First-principles data

PBEsol predicts that a neutral Si vacancy (site 1 of 2) in Fe2AlSi (Pm-3m) (32-atom cell) has a density of states within about 0.4 eV of the Fermi energy of 0.777 states/eV per atom, a spin polarisation near the Fermi level of -41.04 %, a net spin magnetisation per cell of 7.675 μ_B and a largest local magnetic moment (spin contribution) of 0.963 μ_B.